According to hybrid DFT (HSE06), the calcium lanthanum silver fluoride CaLaAgF$_{6}$ in P3, #143 has an electronic permittivity of 2.55, a refractive index of 1.60, a birefringence of 0.006, a reflectance below the gap of 0.053 and an electronic polarisability of 10.1 Å³ per formula unit. At the DFT (r2SCAN) level, the strontium lanthanum tantalum oxide Sr$_{2}$LaTaO$_{6}$ in P2$_{1}$/c, #14 shows an electronic permittivity of 4.11, an ionic permittivity of 28.1, a refractive index of 2.03, a birefringence of 0.021, a reflectance below the gap of 0.115 and an electronic polarisability of 18.3 Å³ per formula unit. At the hybrid DFT (HSE06) level, CoFeSb$_{4}$O$_{12}$ in Cmmm, #65 shows an electronic permittivity of 4.18, a refractive index of 2.04, a birefringence of 0.131, a reflectance below the gap of 0.118 and an electronic polarisability of 25.2 Å³ per formula unit. At the r2SCAN+U and HSE06 level, CsFeMo₂O₈ in P-3 shows an electronic permittivity of 3.20, an ionic permittivity of 4.95, a refractive index of 1.79, a birefringence of 0.096, a reflectance below the gap of 0.080 and an electronic polarisability of 22.3 Å³ per formula unit. At the DFT (r2SCAN) level, the zirconium tin fluoride ZrSn$_{3}$F$_{10}$ in Cmcm, #63 (remark: has imaginary modes) shows an electronic permittivity of 3.19, a refractive index of 1.79, a birefringence of 0.080, a reflectance below the gap of 0.080, an electronic polarisability of 21.0 Å³ per formula unit and a highest polar longitudinal frequency of 591 cm-1. At the hybrid DFT (HSE06) level, MgSe$_{2}$O$_{7}$ in P$\bar{1}$, #2 shows an electronic permittivity of 2.47, a refractive index of 1.57, a birefringence of 0.052, a reflectance below the gap of 0.049 and an electronic polarisability of 11.8 Å³ per formula unit. At the DFT (r2SCAN) level, the sodium zinc sulfide Na$_{6}$ZnS$_{4}$ in P6$_{3}$mc, #186 shows an electronic permittivity of 3.61, an ionic permittivity of 4.36, a refractive index of 1.90, a birefringence of 0.015, a reflectance below the gap of 0.096 and an electronic polarisability of 26.1 Å³ per formula unit. At the DFT (r2SCAN) level, silver rhodanide in C2/c, #15 shows an electronic permittivity of 4.41, an ionic permittivity of 6.44, a refractive index of 2.10, a birefringence of 0.385, a reflectance below the gap of 0.126 and an electronic polarisability of 9.08 Å³ per formula unit. At the DFT (r2SCAN) level, melilite-type Nd$_{2}$Be$_{2}$SiO$_{7}$ shows an electronic permittivity of 3.49, an ionic permittivity of 6.82, a refractive index of 1.87, a birefringence of 0.040, a reflectance below the gap of 0.092 and an electronic polarisability of 14.7 Å³ per formula unit. According to hybrid DFT (HSE06), the barium yttrium silver sulfide Ba$_{2}$YAg$_{5}$S$_{6}$ in C2/m, #12 has an electronic permittivity of 6.02, a refractive index of 2.45, a birefringence of 0.087, a reflectance below the gap of 0.177 and an electronic polarisability of 48.7 Å³ per formula unit. According to r2SCAN and r2SCAN+rVV10, demicheleite-(Br) (bismuth sulfide bromide) has an electronic permittivity of 7.50, an ionic permittivity of 27.9, a refractive index of 2.74, a birefringence of 0.476, a reflectance below the gap of 0.216 and an electronic polarisability of 13.4 Å³ per formula unit. According to hybrid DFT (HSE06), SrTiSi$_{2}$O$_{7}$ in Cmcm, #63 has an electronic permittivity of 2.96, a refractive index of 1.72, a birefringence of 0.021, a reflectance below the gap of 0.070 and an electronic polarisability of 12.9 Å³ per formula unit.